Simulation summary

When Cu₃IrPt₄ in I4/mmm, #139 is calculated with r2SCAN, the N_5d(EF) of Ir in states/(eV·Ir atom) is 0.95, the N_5d(EF) of Pt in states/(eV·Pt atom) is 0.45 and the N_3d(EF) of Cu in states/(eV·Cu atom) is 0.23. When Ir₂SbSnSr in P4/nmm, #129 is calculated with r2SCAN, the N_4d(EF) of Sr in states/(eV·Sr atom) is 0.47, the N_5d(EF) of Ir in states/(eV·Ir atom) is 0.62, the N_5s(EF) of Sn in states/(eV·Sn atom) is 0.027, the N_5p(EF) of Sn in states/(eV·Sn atom) is 0.54, the N_5s(EF) of Sb in states/(eV·Sb atom) is 0.030 and the N_5p(EF) of Sb in states/(eV·Sb atom) is 0.32. When Pt3Zn2Ga in Cmmm is calculated with r2SCAN, the N_5d(EF) of Pt in states/(eV·Pt atom) is 0.15, the N_3d(EF) of Zn in states/(eV·Zn atom) is 0.007, the N_4s(EF) of Ga in states/(eV·Ga atom) is 0.045 and the N_4p(EF) of Ga in states/(eV·Ga atom) is 0.23. We ran r2SCAN on alpha-ThSi2-type LaSi2 in I41/amd and found that its N_5d(EF) of La in states/(eV·La atom) is 0.49, its N_4f(EF) of La in states/(eV·La atom) is 0.15 and its N_3p(EF) of Si in states/(eV·Si atom) is 0.20. When InMgScY in F4̄3m, #216 is calculated with r2SCAN, the N_4d(EF) of Y in states/(eV·Y atom) is 0.98, the N_3d(EF) of Sc in states/(eV·Sc atom) is 1.24, the N_5s(EF) of In in states/(eV·In atom) is 0.004 and the N_5p(EF) of In in states/(eV·In atom) is 0.077. When Rh₂Ti₃V in Cmmm, #65 is calculated with r2SCAN, the N_3d(EF) of Ti in states/(eV·Ti atom) is 0.44, the N_3d(EF) of V in states/(eV·V atom) is 0.72 and the N_4d(EF) of Rh in states/(eV·Rh atom) is 0.26. When Al₄Ni₁₅Pd in P4/mmm, #123 is calculated with r2SCAN, the N_3d(EF) of Ni in states/(eV·Ni atom) is 0.66, the N_4d(EF) of Pd in states/(eV·Pd atom) is 0.66 and the N_3p(EF) of Al in states/(eV·Al atom) is 0.14. When BaPdCuGe2 in I-4m2 is calculated with r2SCAN, the N_5d(EF) of Ba in states/(eV·Ba atom) is 0.61, the N_4d(EF) of Pd in states/(eV·Pd atom) is 0.37, the N_3d(EF) of Cu in states/(eV·Cu atom) is 0.20, the N_4s(EF) of Ge in states/(eV·Ge atom) is 0.049 and the N_4p(EF) of Ge in states/(eV·Ge atom) is 0.68. When Hf₈Si in I4/mmm, #139 is calculated with r2SCAN, the N_5d(EF) of Hf in states/(eV·Hf atom) is 0.90 and the N_3p(EF) of Si in states/(eV·Si atom) is 0.15. When Co₂ScTi in P4/mmm, #123 is calculated with r2SCAN, the N_3d(EF) of Sc in states/(eV·Sc atom) is 0.25, the N_3d(EF) of Ti in states/(eV·Ti atom) is 0.59 and the N_3d(EF) of Co in states/(eV·Co atom) is 0.15. We ran r2SCAN on LaS₂Sc in R3̄m, #166 and found that its N_5d(EF) of La in states/(eV·La atom) is 0.70, its N_4f(EF) of La in states/(eV·La atom) is 0.19, its N_3d(EF) of Sc in states/(eV·Sc atom) is 0.71 and its N_3p(EF) of S in states/(eV·S atom) is 0.062. When AuGd in Cmcm, #63 is calculated with r2SCAN, the N_5d(EF) of Gd in states/(eV·Gd atom) is 0.82, the N_4f(EF) of Gd in states/(eV·Gd atom) is 0.055 and the N_5d(EF) of Au in states/(eV·Au atom) is 0.042. We ran r2SCAN on SbTcZr in I4/mmm, #139 and found that its N_4d(EF) of Zr in states/(eV·Zr atom) is 0.65, its N_4d(EF) of Tc in states/(eV·Tc atom) is 1.09, its N_5s(EF) of Sb in states/(eV·Sb atom) is 0.006 and its N_5p(EF) of Sb in states/(eV·Sb atom) is 0.17. We ran r2SCAN on ordered Ta₀.₅Nb₂.₅Mo₂ in P4/mmm, #123 and found that its N_5d(EF) of Ta in states/(eV·Ta atom) is 0.88, its N_4d(EF) of Nb in states/(eV·Nb atom) is 0.56 and its N_4d(EF) of Mo in states/(eV·Mo atom) is 0.63. When Mg₂Pd₃Sc in Cmmm, #65 is calculated with r2SCAN, the N_3d(EF) of Sc in states/(eV·Sc atom) is 0.62 and the N_4d(EF) of Pd in states/(eV·Pd atom) is 0.19. When Ca2Pd2Pt in C2/c is calculated with r2SCAN, the N_3d(EF) of Ca in states/(eV·Ca atom) is 0.19, the N_4d(EF) of Pd in states/(eV·Pd atom) is 0.18 and the N_5d(EF) of Pt in states/(eV·Pt atom) is 0.27. When FePt₆Rh₂ in P4₂/mnm, #136 is calculated with r2SCAN, the N_3d(EF) of Fe in states/(eV·Fe atom) is 0.20, the N_4d(EF) of Rh in states/(eV·Rh atom) is 1.20 and the N_5d(EF) of Pt in states/(eV·Pt atom) is 0.72. When Ni₁₂Sn₃Te in P4/mmm, #123 is calculated with r2SCAN, the N_3d(EF) of Ni in states/(eV·Ni atom) is 0.51, the N_5s(EF) of Sn in states/(eV·Sn atom) is 0.010, the N_5p(EF) of Sn in states/(eV·Sn atom) is 0.14, the N_5s(EF) of Te in states/(eV·Te atom) is 0.029 and the N_5p(EF) of Te in states/(eV·Te atom) is 0.62. We ran r2SCAN on NiRh₂Ti₂ in Cmc2₁, #36 and found that its N_3d(EF) of Ti in states/(eV·Ti atom) is 0.70, its N_3d(EF) of Ni in states/(eV·Ni atom) is 0.34 and its N_4d(EF) of Rh in states/(eV·Rh atom) is 0.27. When Sr3MgIn in Cmcm is calculated with r2SCAN, the N_4d(EF) of Sr in states/(eV·Sr atom) is 0.60, the N_5s(EF) of In in states/(eV·In atom) is 0.017 and the N_5p(EF) of In in states/(eV·In atom) is 0.89. When AlIrO₄ in Cmmm, #65 is calculated with r2SCAN, the N_3p(EF) of Al in states/(eV·Al atom) is 0.005, the N_5d(EF) of Ir in states/(eV·Ir atom) is 0.10 and the N_2p(EF) of O in states/(eV·O atom) is 0.022. When BaBiCu in P6̄m2, #187 is calculated with r2SCAN+rVV10, the N_5d(EF) of Ba in states/(eV·Ba atom) is 0.15, the N_3d(EF) of Cu in states/(eV·Cu atom) is 0.004, the N_6s(EF) of Bi in states/(eV·Bi atom) is 0.001 and the N_6p(EF) of Bi in states/(eV·Bi atom) is 0.035. When AgGa₂In₈ in Immm, #71 is calculated with r2SCAN, the N_4d(EF) of Ag in states/(eV·Ag atom) is 0.050, the N_5s(EF) of In in states/(eV·In atom) is 0.13, the N_5p(EF) of In in states/(eV·In atom) is 0.30, the N_4s(EF) of Ga in states/(eV·Ga atom) is 0.13 and the N_4p(EF) of Ga in states/(eV·Ga atom) is 0.29. We ran r2SCAN on CoFe₂NNi in P4/mmm, #123 and found that its N_3d(EF) of Fe in states/(eV·Fe atom) is 0.60, its N_3d(EF) of Co in states/(eV·Co atom) is 0.61, its N_3d(EF) of Ni in states/(eV·Ni atom) is 0.39 and its N_2p(EF) of N in states/(eV·N atom) is 0.17. When ScHf2TaCo8 in R3m is calculated with r2SCAN, the N_3d(EF) of Sc in states/(eV·Sc atom) is 0.28, the N_5d(EF) of Hf in states/(eV·Hf atom) is 0.41, the N_5d(EF) of Ta in states/(eV·Ta atom) is 0.79 and the N_3d(EF) of Co in states/(eV·Co atom) is 0.42. When HfTiZn₃ in Cmcm, #63 is calculated with r2SCAN, the N_5d(EF) of Hf in states/(eV·Hf atom) is 1.32, the N_3d(EF) of Ti in states/(eV·Ti atom) is 1.13 and the N_3d(EF) of Zn in states/(eV·Zn atom) is 0.021. When CuLa₂Pt₃ in Fmmm, #69 is calculated with r2SCAN, the N_5d(EF) of La in states/(eV·La atom) is 0.61, the N_4f(EF) of La in states/(eV·La atom) is 0.067, the N_5d(EF) of Pt in states/(eV·Pt atom) is 0.45 and the N_3d(EF) of Cu in states/(eV·Cu atom) is 0.14. When L12 Al₃Tm is calculated with r2SCAN, the N_5d(EF) of Tm in states/(eV·Tm atom) is 0.42 and the N_3p(EF) of Al in states/(eV·Al atom) is 0.17. We ran r2SCAN on AgAs₄La₂Ni₃ in P4̄m2, #115 and found that its N_5d(EF) of La in states/(eV·La atom) is 0.24, its N_4f(EF) of La in states/(eV·La atom) is 0.099, its N_3d(EF) of Ni in states/(eV·Ni atom) is 0.56, its N_4d(EF) of Ag in states/(eV·Ag atom) is 0.079, its N_4s(EF) of As in states/(eV·As atom) is 0.022 and its N_4p(EF) of As in states/(eV·As atom) is 0.27. We ran r2SCAN on AuInTi₂ in Pmmn, #59 and found that its N_3d(EF) of Ti in states/(eV·Ti atom) is 0.66, its N_5d(EF) of Au in states/(eV·Au atom) is 0.097, its N_5s(EF) of In in states/(eV·In atom) is 0.013 and its N_5p(EF) of In in states/(eV·In atom) is 0.20. When RhPdAl in I4mm is calculated with r2SCAN, the N_4d(EF) of Rh in states/(eV·Rh atom) is 0.69, the N_4d(EF) of Pd in states/(eV·Pd atom) is 0.31 and the N_3p(EF) of Al in states/(eV·Al atom) is 0.21. When Y3RhIr2InSn2 in Amm2 is calculated with r2SCAN, the N_5p(EF) of Sn in states/(eV·Sn atom) is 0.62.